Compound & Symmetry & Case & Theory & Remark & Result & experimental value \\
\hline
Sc$_2$TiGaO & No. 123 & - & HSE06 hybrid DFT & - & DOS within ~0.2 eV of E$_F$ 0.456 states/eV per atom; spin polarization near the Fermi level -1.83 %; Voigt–Reuss–Hill shear modulus 65.55 GPa; Hill-averaged Young's modulus 164.7 GPa; C$_{11}$ 212.5 GPa; C$_{12}$ 34.45 GPa & - \\
V$_6$PtGa & No. 200 & - & HSE06 hybrid DFT & doubtful & DOS within ~0.2 eV of E$_F$ 0.643 states/eV per atom & - \\
Mn$_3$FeNi$_2$ & No. 123 & - & PBEsol+SOC & doubtful: the cells may be in different spin or electronic states, so their differences needn't come from the stated change & DOS within ~0.2 eV of E$_F$ 0.894 states/eV per atom; maximum atom-resolved spin moment 3.495 Bohr magnetons; max. abs. orbital moment on a single atom 0.049 Bohr magnetons & - \\
LiAl$_3$ & No. 65 & - & DFT (PBEsol) & - & DOS within ~0.2 eV of E$_F$ 0.384 states/eV per atom; average Fermi velocity 10.80 10⁵ m/s; direction-averaged Drude plasma frequency 9.598 eV; (ρλ)_avg over directions 6.711 10⁻¹⁶ Ω m² & - \\
PdCu$_4$In & No. 216 & - & BEEF-vdW & - & DOS within ~0.2 eV of E$_F$ 0.324 states/eV per atom & - \\
CaMgZn & No. 107 & at the lattice parameters of CaMgCu & r2SCAN meta-GGA & - & DOS within ~0.2 eV of E$_F$ 0.448 states/eV per atom; average Fermi velocity 6.929 10⁵ m/s; direction-averaged Drude plasma frequency 5.877 eV; basal-plane Drude plasma energy ħω_p 5.912 eV; c-axis unscreened plasma energy 5.805 eV; (ρλ)_avg over directions 12.43 10⁻¹⁶ Ω m² & - \\
BaBiSe$_3$ & No. 74 & - & r2SCAN meta-GGA & - & DOS within ~0.2 eV of E$_F$ 0.210 states/eV per atom & - \\
BaPtCuGe$_2$ & No. 119 & - & r2SCAN meta-GGA & - & DOS within ~0.2 eV of E$_F$ 0.512 states/eV per atom & - \\
BaPtBiO6 & P312 & +0.5% uniaxial strain along [11-20] & HSE06 hybrid DFT & doubtful: the cells may differ in a second way, such as a distortion that only some of them made, so their differences needn't come from the stated change & DOS within ~0.2 eV of E$_F$ 0.497 states/eV per atom; strain energy -3.616 meV/atom; axial stress under uniaxial loading (tensile positive) 0.883 GPa & - \\
Ti$_3$TaSn$_2$ & No. 164 & - & DFT (PBEsol) & - & DOS within ~0.2 eV of E$_F$ 0.748 states/eV per atom; Voigt–Reuss–Hill shear modulus 56.01 GPa; Hill-averaged Young's modulus 148.1 GPa; C$_{11}$ 220.2 GPa; C$_{12}$ 115.0 GPa; C$_{13}$ 82.49 GPa & - \\
Ta$_2$WVC$_2$ & No. 6 & - & r2SCAN meta-GGA & - & DOS within ~0.2 eV of E$_F$ 0.412 states/eV per atom; direction-averaged Drude plasma frequency 4.361 eV; (ρλ)_avg over directions 13.18 10⁻¹⁶ Ω m² & - \\
Au3AsTe4 & I-42m & +2.25% biaxial strain in the (001) plane & v2-sregTM & - & DOS within ~0.2 eV of E$_F$ 0.455 states/eV per atom & - \\
Ag$_3$NiAl$_4$ & No. 123 & - & DFT (PBEsol) & - & DOS within ~0.2 eV of E$_F$ 0.333 states/eV per atom; C$_{11}$ 151.1 GPa; C$_{12}$ 114.1 GPa; C$_{13}$ 97.27 GPa; C$_{33}$ 124.0 GPa; C$_{44}$ -7.21 GPa & - \\
V$_2$NAs & No. 194 & - & DFT-LDA & - & DOS within ~0.2 eV of E$_F$ 0.708 states/eV per atom & - \\
Rh$_2$ZnGe & No. 123 & - & AM05 & - & DOS within ~0.2 eV of E$_F$ 0.378 states/eV per atom; average Fermi velocity 4.550 10⁵ m/s & - \\
Ti$_3$InSi$_2$ & No. 123 & at the lattice parameters of Ti$_3$InAl$_2$ & DFT-LDA & - & DOS within ~0.2 eV of E$_F$ 0.681 states/eV per atom & - \\
PtCu & Pm-3m & - & DFT-LDA & - & DOS within ~0.2 eV of E$_F$ 1.226 states/eV per atom; average Fermi velocity 3.062 10⁵ m/s & - \\
BaYB2O6 & R-3 & on the lattice of BaScB2O6 & OFR2 & - & DOS within ~0.2 eV of E$_F$ 0.813 states/eV per atom & - \\
TiTaMnNi & No. 216 & +1% biaxial strain parallel to (001), zero out-of-plane strain & DFT (PBEsol) & - & DOS within ~0.2 eV of E$_F$ 1.102 states/eV per atom; average Fermi velocity 2.838 10⁵ m/s; strain energy 3.817 meV/atom; average in-plane stress (tensile positive) 4.431 GPa & - \\
W$_3$Cu & No. 71 & - & MS-PBEl & - & DOS within ~0.2 eV of E$_F$ 0.678 states/eV per atom; average Fermi velocity 3.924 10⁵ m/s & - \\
HfAu$_2$In & No. 123 & - & DFT (PBEsol) & - & DOS within ~0.2 eV of E$_F$ 0.647 states/eV per atom; average Fermi velocity 5.196 10⁵ m/s; direction-averaged Drude plasma frequency 5.906 eV; basal-plane Drude plasma energy ħω_p 6.175 eV; c-axis unscreened plasma energy 5.326 eV; (ρλ)_avg over directions 9.713 10⁻¹⁶ Ω m² & - \\
HfZr3N & Pm-3m & - & HSE06 hybrid DFT & - & DOS within ~0.2 eV of E$_F$ 0.758 states/eV per atom & - \\
MnAu2 & I4/mmm & on the lattice of TiAu2 & vdW-DF-cx & - & DOS within ~0.2 eV of E$_F$ 0.330 states/eV per atom; average Fermi velocity 7.839 10⁵ m/s; spin polarization near the Fermi level -7.45 %; maximum atom-resolved spin moment 3.875 Bohr magnetons & unstrained MnAu2 (CaC2 type, I4/mmm): ordered moment 3 μB (for Mn) \\
Y2HfN3 & I4/mmm & - & HSE06 hybrid DFT & - & DOS within ~0.2 eV of E$_F$ 0.158 states/eV per atom & - \\
ZnPbBi$_2$ & No. 122 & - & r2SCAN meta-GGA & - & DOS within ~0.2 eV of E$_F$ 0.164 states/eV per atom & - \\
TiRh$_5$ & No. 65 & under uniaxial strain of +2% in the [001] direction, other dimensions fixed & r2SCAN meta-GGA & - & DOS within ~0.2 eV of E$_F$ 1.049 states/eV per atom; strain energy 6.446 meV/atom; axial stress under uniaxial loading (tensile positive) 7.226 GPa & - \\
TaRhNiCu & I-4m2 & - & r2SCAN+rVV10 & - & DOS within ~0.2 eV of E$_F$ 0.433 states/eV per atom; average Fermi velocity 4.914 10⁵ m/s & - \\
BaZnGe & No. 194 & +1.6% biaxial strain parallel to (0001) & DFT (PBEsol) & - & DOS within ~0.2 eV of E$_F$ 0.236 states/eV per atom; strain energy 3.878 meV/atom; average in-plane stress (tensile positive) 1.458 GPa & - \\
AgCu$_2$Al$_4$ & No. 65 & - & DFT (PBEsol) & - & DOS within ~0.2 eV of E$_F$ 0.303 states/eV per atom; Voigt–Reuss–Hill shear modulus 15.15 GPa; Hill-averaged Young's modulus 43.39 GPa; ν (Hill average) 0.432; isotropic aggregate V$_P$ 4.857 km s⁻¹; polycrystalline shear wave velocity 1.677 km s⁻¹ & - \\
AgCuZnGeTe$_4$ & No. 82 & -0.75% biaxial strain parallel to (001) & DFT-LDA & - & DOS within ~0.2 eV of E$_F$ 0.120 states/eV per atom & - \\
WRu$_2$Ga & No. 123 & - & DFT-LDA & - & DOS within ~0.2 eV of E$_F$ 0.610 states/eV per atom; average Fermi velocity 4.813 10⁵ m/s; direction-averaged Drude plasma frequency 5.675 eV; basal-plane Drude plasma energy ħω_p 6.719 eV; c-axis unscreened plasma energy 2.515 eV; (ρλ)_avg over directions 8.991 10⁻¹⁶ Ω m² & - \\
CrSn$_2$ & No. 180 & - & HSE06 hybrid DFT & not the ground state & DOS within ~0.2 eV of E$_F$ 0.438 states/eV per atom; spin polarization near the Fermi level 4.70 %; maximum atom-resolved spin moment 4.288 Bohr magnetons & - \\